Crystal, Symmetry, System, Method, Result
Ir2Fe3Cr3N2, Fmmm, -, HSE06 hybrid DFT, net magnetic moment μ 2.22 Bohr magnetons per atom
BaZnSi3, I-4m2, -, DFT-LDA, formation energy -0.26 eV atom⁻¹
SrCaCu2, Fm-3m, -, r2SCAN meta-GGA, formation energy 0.07 eV atom⁻¹
full-Heusler GaCo2Fe, -, -1.5% uniaxial deformation along [111], SCAN+rVV10, DOS within ~0.2 eV of EF 0.304 states/eV per atom; ⟨vF⟩ 5.810 10⁵ m/s; spin polarization P close to the Fermi level 27.03 %; highest spin magnetic moment among all atomic sites 2.870 Bohr magnetons; strain energy 3.210 meV per atom; uniaxial normal stress (compression negative) -6.157 GPa
ScIn2AlN4, R-3m, at 2 GPa, r2SCAN meta-GGA, volume per atom 11.2 Å3/atom
TiNbAu, P4/nmm, at 16 GPa, r2SCAN meta-GGA, DOS within ~0.2 eV of EF 0.824 states/eV per atom
CuKS, Cmcm, -, HSE06 hybrid DFT, volume per atom 32.2 Å3/atom
GaSi5, P-6m2, -, r²SCAN+SOC, volume per atom 14.5 Å3/atom
Sn2ZrO6, P-31m, fixed ZrGe2O6 cell, G0W0+BSE, exciton binding energy (lowest direct state) 0.701 eV; lowest bright exciton energy 6.692 eV; index of refraction at 589 nm (excitons included) 2.062
ordered Si0.5Ge0.5O2, Pnc2, -, r²SCAN+D3(BJ)-ATM, formation energy -2.33 eV atom⁻¹
CdSn3O4, Amm2, -, r²SCAN+rVV10, computed E_gap 0.00 eV
HfSe2, P21/c, -, DFT-LDA, volume per atom 21.7 Å3/atom
PtPdMg2Sr2Si4, C222, "biaxial ε∥ = +0.75%, (100) plane", PET-OMat-S (machine-learned potential), strain energy 1.010 meV per atom; average in-plane stress (tensile positive) 1.111 GPa
AuAs, Imma, fixed AuP cell, GGA-PBEsol, As-site bond length averaged over the 4 nearest neighbours 2.328 angstrom
GaRhS, Pmn21, +2% uniaxial deformation along [010], r2SCAN meta-GGA, volume per atom 16.3 Å3/atom
CuHfGeSi, P4/nmm, -, SevenNet-l3i5 (machine-learned potential), formation energy -0.44 eV atom⁻¹